Computed values

crystal & symmetry & theory & result \\
\hline
C9H14O3 & No. 2 & r²SCAN+rVV10 shifted to the HSE06 gap & refractive index at 589 nm (at 4° from b) 1.54; refractive index at 589 nm (along c) 1.61; refractive index at 589 nm (nearly perpendicular to the bc plane) 1.83 \\
Tl2U2HfSe6 & C2/m & r²SCAN+rVV10 shifted to the HSE06 gap & refractive index at 589 nm (at 22° from a) 1.93; refractive index at 589 nm (at 22° from b) 2.00; refractive index at 589 nm (perpendicular to the ab plane) 2.90 \\
C6H8CdCl2N2 & No. 11 & r²SCAN+rVV10 shifted to the HSE06 gap & refractive index at 589 nm (at 30° from a) 1.64; refractive index at 589 nm (along b) 1.91; refractive index at 589 nm (at 12° from c) 1.95 \\
GaTeI & No. 31 & r²SCAN shifted to the HSE06 gap with spin–orbit coupling & refractive index at 589 nm (along a) 3.00; refractive index at 589 nm (along b) 2.80; refractive index at 589 nm (along c) 2.95 \\
Mg2MoO4 & P4122 & r²SCAN+U shifted to the HSE06 gap & refractive index at 589 nm (across c) 2.21; refractive index at 589 nm (along c) 2.03 \\
NaPbAs & No. 186 & r²SCAN shifted to the HSE06 gap with spin–orbit coupling & refractive index at 589 nm (across c) 4.51; refractive index at 589 nm (along c) 3.44 \\
Cs3IO5 & Cmcm & r²SCAN shifted to the HSE06 gap & refractive index at 589 nm (along a) 1.77; refractive index at 589 nm (along b) 1.73; refractive index at 589 nm (along c) 1.76 \\
SrMgCr2O8 & No. 164 & r²SCAN shifted to the HSE06 gap & refractive index at 589 nm (across c) 2.07; refractive index at 589 nm (along c) 2.04 \\
Na3Ni2GaO6 & No. 12 & r²SCAN+U shifted to the HSE06 gap & refractive index at 589 nm (at 9° from c) 1.93; refractive index at 589 nm (nearly perpendicular to the bc plane) 2.28; refractive index at 589 nm (along b) 2.52 \\
C14H11NO2 & No. 2 & r²SCAN+rVV10 shifted to the HSE06 gap & refractive index at 589 nm (at 53° from a) 1.54; refractive index at 589 nm (at 39° from a) 2.04; refractive index at 589 nm (at 31° from b) 2.25 \\
Sr2EuBiO6 & No. 148 & r²SCAN shifted to the HSE06 gap & refractive index at 589 nm (across c) 1.96; refractive index at 589 nm (along c) 1.94 \\
β-Sn2P2O7 & No. 2 & r²SCAN shifted to the HSE06 gap & refractive index at 589 nm (at 36° from c) 1.86; refractive index at 589 nm (at 17° from b) 1.88; refractive index at 589 nm (at 54° from c) 1.92 \\
AcMnAsO6 & P312 & r²SCAN+U shifted to the HSE06 gap & refractive index at 589 nm (across c) 2.14; refractive index at 589 nm (along c) 2.04 \\
NiGaF6 & No. 148 & r²SCAN+U shifted to the HSE06 gap & refractive index at 589 nm (across c) 1.67; refractive index at 589 nm (along c) 1.68 \\
SrMg2TcN4 & Pmn21 & r²SCAN shifted to the HSE06 gap & refractive index at 589 nm (along a) 1.98; refractive index at 589 nm (along b) 2.27; refractive index at 589 nm (along c) 2.00 \\
C10H12O3 & No. 2 & r²SCAN+rVV10 shifted to the HSE06 gap & refractive index at 589 nm (at 25° from c) 1.53; refractive index at 589 nm (at 36° from a) 1.85; refractive index at 589 nm (at 34° from b) 1.87 \\